DFT results

compound  system  theory  remark  result
C penetration into CoSi(100) (Co/Si termination)  1.3 C atoms/nm², from its most stable site on the surface to that up to 2.15 Å deep  BEEF-vdW + harmonic transition-state theory on rescaled rev-vdW-DF2 geometries and vibrations  not checked against measurements  log₁₀(k/s⁻¹) at 200 °C 5.3; log₁₀(k/s⁻¹) at 300 °C 6.6; log₁₀(k/s⁻¹) at 400 °C 7.6
amorphous In-Ga-Zn oxide (In:Ga:Zn = 1:1:2)  O atom (bonded to 1 In, 1 Ga and 1 Zn; 3.19 Å from the defect) at an O vacancy (charge +2; the missing O was bonded to 1 In and 2 Ga; nearest metals In at 2.2 Å, Ga at 3.0 Å, Ga at 3.0 Å, Zn at 3.1 Å and Ga at 3.4 Å)  LAK on r2SCAN geometries  such values missed their lab check; a learned potential made the glass  ¹⁷O C_Q 5.54 MHz
the gas-phase reaction Hf(CH3O)3Cp + SiF(OH)(OSiH3)2 → Hf(OSiF(OSiH3)2)(CH3O)3 + CpH  second reactant: a molecular model of a silanol beside a fluoride; surface modeled: silica  r2SCAN-D4//ωB97X-D3(BJ)  not checked against measurements  singlet TS enthalpy relative to isolated reactants (T = 298 K) 3.5 kJ/mol
a free-standing (111) film of 5 cation layers cut from polar orthorhombic (Pca21) ZrO2  polar axis c, with 1 HF taken up on each face per 46 Å² cell  r2SCAN+rVV10  not checked against measurements; it may have no barrier to the lower form; only metastable  mean bond length of F bound to 1 cation (at the polarization's negative face) 1.96 Å; mean Bader charge of F bound to 1 cation (at the polarization's negative face) -0.73 e; average bond length d$_{avg}$ of O coordinated to 2 metal atoms at the surface with negative polarization charge 2.00 Å; average Bader charge of O bonded to 2 cations at the negative polar face -1.26 e; average bond length d$_{avg}$ of O coordinated to 3 metal atoms at the surface with negative polarization charge 2.14 Å; average Bader charge of O bonded to 3 cations at the negative polar face -1.32 e
scandium-doped tetragonal HfO$_2$ (space group P42/nmc) with Sc on 6.25% of its cation sites and compensating vacancies on 1.56% of its O sites  clamped to the polar phase's (111) plane at -1% biaxial strain, in its own lowest orientation, one quasi-random Hf30Sc2O63 cell  LDA  not checked against measurements; the tetragonal cell is distorted, and is tetragonal only on average  mean high-frequency relative permittivity 5.15
Mg-doped GaAs (F-43m, 3.4×10²⁰ cm⁻³, 1.56% of Ga sites substituted)  periodic array of neutral dopants, at the undoped r2SCAN lattice, no spin-orbit coupling  LAK on r2SCAN geometries  not checked against measurements  dopant-induced VB edge shift (host-core reference) 0.037 eV; Bloch spectral weight of the VB edge 97 %; proportion of the VBM wavefunction residing on Mg 0.3 %; shift of the conduction band minimum on doping, referenced to the host atomic cores 0.033 eV; band-unfolding weight of the CBM state 96 %; Mg character of the CBM 0.0 %
F-covered amorphous Al$_2$O$_3$ (7.2 F atoms/nm²)  reaction AlI2* + F* + HI(g) → AlI3* + HF(g) at a top Al atom (originally bonded to 2 O and 2 F), 1.11 nm² cell  HSE06-D3(BJ)//r2SCAN+rVV10  not checked against measurements; a state may be metastable; one patch of a glass that a learned potential made; the surface is metastable, as it has a lower form  ligand uptake energy (negative = exothermic) 1.09 eV
pristine Mo(110)  ordered monolayer of the carboxylic acid C9H18O2 (R-COOH → RCOO* + ½ H2, R = octyl), 4.77 molecules per nm², 1 per cell  rev-vdW-DF2  this kind of calculation missed its lab check; such changes were mostly too negative; a carboxylate has bent over, and binds through its carbon too  work function shift relative to the uncoated surface -0.91 eV